## bare RuAl (110) substrate, surface Ru atom (bonded to 6 Al and 4 Ru, and to 2 C and Co of the adsorbate; 0.2 Å above the adsorbate-free surface's top heavy atom) beside intact adsorbed dicobalt hexacarbonyl tert-butylacetylene, coverage 1.00 per nm²
r2SCAN ΔSCF on r2SCAN+rVV10 geometries results
remark: its lab check passed, but had no case like this; at best metastable, as a reacted form is lower
core-level Ru 3d5/2 binding-energy shift (relative to the substrate's own line): 0.66 eV
initial-state part of the Ru 3d5/2 shift (relative to the substrate's own line): 0.58 eV
final-state (screening) part of the Ru 3d5/2 shift (relative to the substrate's own line): 0.08 eV